hexagonal La2O3 (P-3m1), Al on La's site next to interstitial H, charge -1, Cs symmetry, atom: the defect's Al, with 4 O as neighbours | DFT (r2SCAN) | on-site force constant (stiffest axis, with all other atoms held): 26.7 eV/Å² | on-site force constant (middle axis, with all other atoms held): 26.3 eV/Å² | on-site force constant (softest axis, with all other atoms held): 19.7 eV/Å²